We ran r2SCAN+rVV10 on XeF2 adsorbate on the (110) face of fluorinated rutile SnO2, 4.7 terminal F/nm² and 4.7 bridging F/nm² (not dissociated, surface concentration 0.78E14 cm-2) (remark: not checked against measurements; depends on the slab's thickness) and found that its adsorption energy E_ads (negative = exothermic) is -0.48 eV. When a Ga atom (with a share of the trapped electrons; neighbours O at 1.88, 1.90 and 1.91 Å; nearest metal Ga at 2.38 Å; 2.33 Å from the defect) at interstitial H (charge -1; as a hydroxyl; nearest metals Ga at 2.1 Å, Ga at 2.3 Å, In at 2.4 Å, Zn at 2.7 Å and Zn at 3.2 Å) in a-In–Ga–Zn–O with cation ratio In:Ga:Zn = 2:3:1 is calculated with r2SCAN ΔSCF (remark: not checked against measurements; a learned potential made the glass; the structure isn't a minimum in HSE06; metals trap two of the electrons, and in HSE06 such forms are almost never as stable as charge +1; without the cell's charged background, about 0.2 eV higher per unit of positive charge), the Ga 2p chemical shift in binding energy, referenced to the average of all Ga sites in the defect-free film is -0.83 eV. When the etch step *Mg + *OH + HBr(g) → *Mg-Br + H2O(g) (HBr turning OH into H2O; once the site has reacted with 1 HBr) on adsorbate-free MgO(100) (in-plane cell area of 1.41 nm²) is calculated with RPBE//r2SCAN+rVV10 (remark: not checked against measurements; includes a rearrangement after desorption), the energy required to desorb the volatile reaction product is -0.16 eV. When Bi replacing Si in sinoite (Si2N2O) (charge -2, spin 1/2, about C1 symmetry, nucleus: Si with 1 O at 1.63 Å and 3 N at 1.64 to 1.79 Å, 2.95 Å from the atom with the most spin) is calculated with HSE06 (remark: this charge is never the stable one; the isotropic part lacks core polarization), the Fermi-contact hyperfine coupling a for silicon-29 is 3.85 MHz and the anisotropic ²⁹Si hyperfine constant b (A∥ = a + 2b) is 0.21 MHz. We ran PBEsol on TiO2 in #141 (anatase-type lattice, tensile strain along [001] under uniaxial stress, other stresses relaxed) (remark: not checked against measurements; in r2SCAN an instability sets in before the peak) and found that its engineering strain at the peak of the tensile stress–strain curve is 22.5 %. When the reaction MoCp2Cl2* → MoCp2Cl* + Cl* on Mo(110) precovered with 1.7 (Cp) per nm² (A = 1.75 nm²) is calculated with rev-vdW-DF2 (remark: this method missed its lab check on clean surfaces' barriers; an adsorbed state may be short-lived; the path may rise further; only an estimate, as no saddle converged; further bonds break past the saddle), the E_TS − E_IS, with the adsorbed reactant as initial state is 0.40 eV. When an ordered monolayer of the carboxylic acid C7HF5O2 (R-COOH → RCOO* + H*, R = pentafluorophenyl, H* on a surface anion) on uncoated Cu2O(111) substrate is calculated with BEEF-vdW on rev-vdW-DF2 geometries (remark: not checked against measurements; a non-stoichiometric surface may be more stable; a small difference, which magnifies errors; at one density or more, includes a rearrangement of the surface; at one density or more, protons moved, so the layer isn't quite the equation's product), the reaction energy ΔE_r per molecule inserted into the monolayer (from 2.15 to 3.23 molecules/nm², negative if downhill) is -2.2 eV. We ran HSE06-D3(BJ)//r2SCAN+rVV10 on the reaction O-H* + O-SiCl3* → (O)2SiCl2* + HCl (later ligand exchange; following O-H* + SiCl4 → O-SiCl3* + HCl; the grafted Si is bonded to one O of the surface) on low-cristobalite SiO2(101) with 4.9 single silanol groups per square nanometre (surface supercell of 1.63 nm²) (remark: r2SCAN+rVV10 missed its lab check on barriers) and found that its activation energy is 1.50 eV and its reverse activation barrier measured from the adsorbed final state is 1.52 eV. We ran r²SCAN on the As vacancy neighboring Be replacing Ga in GaAs (lowest formation energy configuration for each q) and found that its transition level (2+/0) above E_v is 0.06 eV, its pressure coefficient of the (+2/0) charge transition level with respect to the valence band edge is -92 meV/GPa and its ∂(E_CBM − ε(+2/0))/∂P is 203 meV/GPa. When an O atom (of a hydroxyl; neighbours Ga at 1.84 Å (which has 4 O), Zn at 2.03 Å (4 O); H at 0.987 Å; 0.99 Å from the defect) at interstitial H (charge +1; as a hydroxyl; nearest metals Zn at 2.3 Å, Zn at 2.4 Å, Zn at 2.4 Å, Ga at 2.6 Å and Zn at 3.1 Å) in a-Ga-Zn-O (cation ratio Ga:Zn = 1:5) (smeared by 1 eV, energy axis anchored to the peak position measured for ZnO) is calculated with LAK with a full core hole on r2SCAN geometries (remark: not checked against measurements; a learned potential made the glass; includes a lasting rearrangement of the glass), the X-ray absorption cross section at the single peak of the oxygen K edge is 1.38 Mb. We ran RPBE + transition-state theory with a kT/h prefactor on a Si dangling bond (backed by three O) near the interface of SiO2 on Si0.75Ge0.25(110) strained to Si (4.3 Å into the amorphous SiO2 from interface 2, total charge 0, reaction: Si-H + H2O → Si-OH + H2) (remark: one path at one site in one model; may include a change elsewhere in the stack; not checked against measurements) and found that its lg(k_f/s⁻¹), ZPE-corrected, at 125 °C is 5.2, its lg(k_f/s⁻¹), ZPE-corrected, at 400 °C is 8.6, its log10 of the ZPE-corrected reverse rate constant in s⁻¹ at 125 °C is -12.3 and its log10 of the ZPE-corrected reverse rate constant in s⁻¹ at 400 °C is -1.8. We ran ωB97M-V without VV10//ωB97X-D3(BJ) on gaseous ScCp2Br (name: bromobis(cyclopentadienyl)scandium) (remark: not checked against measurements) and found that its mean static electronic polarizability ⟨α⟩ is 23.0 Å³. When the reaction SiH2Br2(g) → SiH2Br* + Br* (dissociative adsorption) at two bonded surface atoms (bare Ge and bare Ge) on Ge(110) with H termination away from the reaction site (surface supercell of 1.36 nm²) is calculated with RPBE//r2SCAN+rVV10 (remark: r2SCAN+rVV10 missed its lab check on barriers), the E_a (relative to the adsorbed state) is 0.40 eV, the apparent activation energy (TS relative to the separated reactants) is 0.63 eV, the reverse reaction barrier is 1.28 eV and the energetic span of the reaction path (largest rise from any state to a later one) is 0.63 eV. When substitutional Sn on an Zn site near the amorphous Al2O3/amorphous InGaZn4O7 interface (2.7 Å into the amorphous InGaZn4O7 from interface 2, at a site bonded to 4 O, Fermi level at the VBM of amorphous InGaZn4O7, against grey Sn and hcp Zn) is calculated with HSE06 (remark: one site in one model; a hybrid's energy for a metal is a doubtful reference; not checked against measurements), the formation energy (q = +2) is -3.29 eV and the formation energy (q = +1) is -0.16 eV. When incoming Al atom adsorbed on Rh(111) with 11.4 Al per nm² already on the surface (A = 1.57 nm²) is calculated with RPBE//rev-vdW-DF2 (remark: the same calculation in rev-vdW-DF2 missed its lab check on clean surfaces; the surface itself rearranges; the layer has a lower arrangement that the search missed; the search may have missed a lower arrangement of the layer; the clean surface's cell may differ in width), the weakening of adsorption relative to the clean surface (positive if weaker) is -0.11 eV. We ran r²SCAN on a free-standing (0001) nanofilm (thickness 1.3 nm) of TaN in #187 (9-atomic-layer slab, Ta termination on both surfaces, ordered H overlayer adsorbed on the upper one at a coverage of 6.7 atoms/nm², 300 K, current ∥ [11-20]) (remark: not checked against measurements; a slightly lower magnetic state may exist; for the clean film: magnetic here, unlike the bulk, perhaps spuriously; for the clean film: functionals differ widely on its moments; for the clean film: not relaxed again in its lowest spin state; for the clean film: another spin state competes) and found that its ballistic conductance normalized to the clean-film value in the same crystallographic direction is 0.749. We ran B3LYP-D4/C-PCM on the intermediate in the aqueous cleavage of the Sn-O bond of Sn(CH3)2(OH)-OSn(OH)2CH3 (a cluster model of a tin-oxo resist) by H3PO4 (3 further explicit waters, etchant at 1 mol/L, a path on which the metal first binds the new group; at this point: with the bond whole and a new group other than water on the metal) and found that its interatomic distance r(Sn-O) for the bond to the departing group is 2.265 Å. When Si_C at the Si core of the basal 30° Shockley partial in SiC in #186 (4H polytype, Burgers vector 1/3⟨1-100⟩, line along ⟨11-20⟩, glide plane (0001), core structure: glide set, with its core atoms paired along the line, one defect per 12.3 Å of line) is calculated with r²SCAN, the nearest-neighbour distance of Si in the bulk, charge state 0 is 2.15 Å, the Löwdin charge of Si in the bulk, charge state 0 is -0.21 e and the relaxation volume in the bulk, charge state 0 is 15.7 Å³. We ran ωB97M-V/SMD//B3LYP-D4 on the cleavage of the Si-H bond of SiH2(GeH3)-H (a cluster model of SiGe) by HF2⁻ with NH4⁺ in aqueous solution (associative mechanism, 3 additional explicit waters, preformed etchant complex at 1 mol/L) (remark: this method missed its lab check) and found that its activation free energy at 25 °C (largest rise from the reactants or any earlier minimum) is 76.9 kJ mol⁻¹ and its per-bond log10 TST rate (rate in s⁻¹) for 1 M preassociated etchant at T = 25 °C is -0.7. We ran PBEsol ΔSCF on r2SCAN geometries on Si replacing Ga neighboring Ca replacing Ga in GaN (charge 0, atom: Si with 4 N at 1.72 to 1.80 Å, part of the defect) (remark: such values missed their lab check; the frozen core may make Si's shifts 10 to 20% too large) and found that its Si 2p XPS chemical shift vs. Si on the Ga site (q = +1) is -0.56 eV. When the reaction HCOOH* → HCOO* + H* on Ru(0001) precovered with 5.9 CO per nm² (1.02 nm² cell) is calculated with harmonic transition-state theory on r2SCAN+rVV10//rev-vdW-DF2 (remark: the same calculation in rev-vdW-DF2 missed its lab check on clean surfaces' barriers; any barrier to entering the layer is left out), the common logarithm of the reaction probability per surface collision from the gas phase at 300 °C, layer blocking not included is 0.0. We ran HSE06 ΔSCF on r2SCAN+rVV10 geometries on a surface O atom (bonded to 2 Ga, and to Si of the adsorbate; level with the adsorbate-free surface's top heavy atom; one of 2 alike) beside reacted SiH2Cl2 (split into SiH2 (on O) and 2 × Cl (on Ga)) on clean β-Ga2O3(010) slab (at a coverage of 0.73/nm²) (remark: its lab check passed, but had no case like this; the surface is metastable, as it has a lower form; other products may be lower) and found that its BE(O 1s) relative to E_vac of the surface prior to adsorption (single-line experimental calibration) is 537.81 eV and its O 1s chemical shift referenced to the substrate's own O 1s line is 1.52 eV. We ran HSE06 on r2SCAN geometries on a Ga atom (bonded to 4 O; 3.92 Å from the defect) at an O vacancy with one H 3.7 Å away (charge -1; as H on metal; the missing O was bonded to 2 Ga and 1 Zn; the metals nearest to the vacant site are Zn at 1.4 Å, In at 1.9 Å, Zn at 2.3 Å, Ga at 3.0 Å and Zn at 3.3 Å) in amorphous In-Ga-Zn oxide (In:Ga:Zn = 1:1:2) (remark: such values missed their lab check; a learned potential made the glass; metals trap two of the electrons, and in HSE06 such forms are almost never as stable as charge +1) and found that its nuclear quadrupole coupling constant C_Q of ⁷¹Ga is 16.5 MHz. When a loss peak (mostly the Si-H stretch of SiH3 bonded to O; the higher in wavenumber of 2 such) in the infrared difference spectrum (after less before, reacting groups only, field normal to the surface, 20 cm-1 line width) of the step O-H* + O-SiH3* → (O)2SiH2* + H2 (earlier: SiH3(NiPr2) binds at O-H and loses NiPr2 as HNiPr2) on OH-terminated amorphous InGaZnO4 (6.9 OH nm⁻²) (simulation cell of 1.2 nm²) is calculated with r2SCAN+rVV10 (remark: not checked against measurements; one small patch, and a learned potential made the glass; the product may have lower forms), the infrared (IR) absorption intensity lost per simulation cell, as for one line of the same height is 29 km/mol. We ran harmonic transition-state theory on optB88-vdW//rev-vdW-DF2 on the splitting of surface-bound SiClI into surface-bound SiCl and one iodine adatom on the silicon/titanium-terminated (131) face of C54 TiSi2 (a-axis shortest, c-axis longest) (remark: the same calculation in rev-vdW-DF2 missed its lab check on barriers; no saddle was found on the path; further bonds break past the saddle) and found that its log10(k_f/s⁻¹) at 200 °C is 13.0, its log10(k_f/s⁻¹) at 300 °C is 13.1, its log10(k_f/s⁻¹) at 400 °C is 13.1 and its log10 of the backward rate constant in site⁻¹ s⁻¹ at 300 °C and unit coverages is 12.0. When one impact of a neutral 12 eV H atom on clean Si(100) surface with the p(2×2) buckled-dimer reconstruction (target at 0 K, bombarded at normal incidence, line of incidence 1.79 Å from Si in the surface plane and 0.84 Å from Si 1.4 Å beneath it, depth zero at the highest host atom, negative on the vacuum side) is calculated with r2SCAN molecular dynamics (remark: the slab is thin for this impact; one trajectory, not a mean), the projectile depth in the 7.4 fs snapshot is 0.97 Å, the projectile depth in the 8 fs snapshot is 1.20 Å, the projectile depth in the 17.2 fs snapshot is 4.48 Å, the projectile depth in the 26.5 fs snapshot is 8.16 Å, the projectile depth in the 34.7 fs snapshot is 11.33 Å and the projectile depth in the 44.3 fs snapshot is 14.98 Å. We ran LAK on r2SCAN geometries on an O atom (bonded to 2 In and 1 Ga; 3.80 Å from the defect) at an O vacancy holding one H (charge -1; as H on metal; the missing O was bonded to 1 In and 3 Zn; nearest metals Zn at 1.7 Å, Zn at 1.9 Å, In at 2.0 Å, Zn at 2.1 Å and Zn at 3.3 Å) in a-In–Ga–Zn–O with cation ratio In:Ga:Zn = 3:1:2 (remark: such values missed their lab check; a learned potential made the glass; it may ionize in a larger cell; metals trap two of the electrons, and in HSE06 such forms are almost never as stable as charge +1) and found that its ¹⁷O quadrupole coupling C_Q (eQV_zz/h) is 4.25 MHz. We ran r2SCAN-D4//ωB97X-D3(BJ) on the gas-phase dissociative electron attachment e⁻ + LaCp2(SH) → LaCp(SH) + Cp⁻ (remark: not checked against measurements) and found that its thermodynamic energy threshold E_thr at 0 K is 2.50 eV. We ran HSE06 on r2SCAN geometries on a Zn atom (neighbours O at 1.87, 1.92, 1.96 and 2.21 Å; nearest metal Zn at 2.60 Å; 2.49 Å from the defect) at an O vacancy (charge +2; the missing O was bonded to 1 In and 2 Zn; nearest metals In at 2.2 Å, Zn at 2.3 Å, Zn at 2.5 Å, In at 3.2 Å and In at 3.7 Å) in a-In-Zn-O (cation ratio In:Zn = 5:1) (remark: such values missed their lab check; a learned potential made the glass) and found that its ⁶⁷Zn quadrupole coupling C_Q (eQV_zz/h) is 35.3 MHz and its quadrupolar asymmetry parameter η_Q is 0.86. When a slab model of the orthorhombic Pca21 Hf0.5Zr0.5O2 (100) surface (free-standing, 6 cation layers) (polar axis along c, Hf and Zr occupying alternate planes, 1×2 surface supercell, bare, 2 Sc dopant(s) on Hf sites + 1 O vacancy per 51 Å², dopants in the central layers of the film) is calculated with r2SCAN+rVV10 (remark: not checked against measurements; the doped film is only metastable), the average effective coordination number of Sc is 5.85, the average length of the bonds formed by scandium is 2.104 Å, the mean Sc Bader charge is 2.10 e, the minimum Sc–Sc separation is 4.87 Å, the shortest Sc–vacancy distance d(Sc–V_O) is 2.23 Å and the mean Δ(bond vector) far from dopants is 0.13 Å. When the reaction Si-O + H2S → Si-SH + H-O of one molecule with one Si-O bond in amorphous SiOCN with 11% H (modelled as Si40O40N18C10H14) (at one 1.63 Å bond picked for a low transition state, with the attacked Si bonded to 4 O, and the leaving O to 2 Si at an angle of 144° to the bond) is calculated with PBE0-D3(BJ) on r2SCAN+rVV10 geometries (remark: the glass is a bond-switching model), the calculated E_g (Γ point, unreacted cell without the molecule) is 6.46 eV, the calculated cell bandgap at the Γ point with the molecule adjacent, prior to reaction is 6.25 eV, the calculated Γ-point band gap of the cell at the transition state is 6.23 eV and the calculated E_g (supercell, Γ, product state) is 6.27 eV. When atomic O coadsorbed with 3.9 preadsorbed CO per nm² on Ir(111) (A = 1.03 nm²) is calculated with rev-vdW-DF2, the q_ads (Bader) is -0.78 e, the ΔΦ_ads is 0.05 eV and the highest harmonic vibrational frequency of the adsorbate is 488 cm-1.